Formula; Space group; Theory; Result
Ir3Si5; P21/c, no. 14; r²SCAN; "effective hole mass parallel to a 1.0 mₑ; hole effective mass perpendicular to the ab plane 1.4 mₑ; b-axis hole mass mh,b 3.4 mₑ"
Cs2LiRuCl6; P-3m1; r2SCAN+rVV10; "effective hole mass parallel to the ab plane 9.9 mₑ; hole mass parallel to the c-axis 9.2 mₑ"